Calculated properties

Within HLE17, BaPb₂Te₃ [P3̄m1] is found to have an electron effective mass of 0.34 m_e.